Calculations on PdGaTe4 (P-1) with PBEsol+DMFT yield a max. long-lived d moment (PM state) of 0.028 μ_B, a largest instantaneous d-electron local moment of 0.802 μ_B and a m*/m_band of 1.008.
With PBEsol+DMFT, we obtain for Co2Pt2NiAl (P4mm) a max. long-lived d moment (PM state) of 1.415 μ_B, a largest instantaneous d-electron local moment of 1.839 μ_B and a m*/m_band of 2.510.
With PBEsol+DMFT, we obtain for W4MoAl (P4/mmm) a max. long-lived d moment (PM state) of 0.117 μ_B, a largest instantaneous d-electron local moment of 1.739 μ_B and a m*/m_band of 1.018.
Calculations on MoPt4 (I4/m) with PBEsol+DMFT yield a max. long-lived d moment (PM state) of 0.130 μ_B, a largest instantaneous d-electron local moment of 1.801 μ_B and a m*/m_band of 1.040.
With PBEsol+DMFT, we obtain for PdPtH6 (R-3) (biaxially strained by -0.8% in the (10-10) plane) a max. long-lived d moment (PM state) of 0.018 μ_B, a largest instantaneous d-electron local moment of 0.816 μ_B and a m*/m_band of 1.021.
With PBEsol+DMFT, we obtain for Zr2PdAg3In2 (P-4m2) a max. long-lived d moment (PM state) of 0.000 μ_B, a largest instantaneous d-electron local moment of 0.743 μ_B and a m*/m_band of 1.003.
Calculations on α-titanium (P6_3/mmc) (strained +5.4% in shear between [0001] and [11-20]) with PBEsol+DMFT yield a max. long-lived d moment (PM state) of 0.156 μ_B, a largest instantaneous d-electron local moment of 1.680 μ_B and a m*/m_band of 1.214.
Calculations on MnFeAuAl3 (I4/mmm) with PBEsol+DMFT yield a max. long-lived d moment (PM state) of 1.621 μ_B, a largest instantaneous d-electron local moment of 2.347 μ_B and a m*/m_band of 2.411.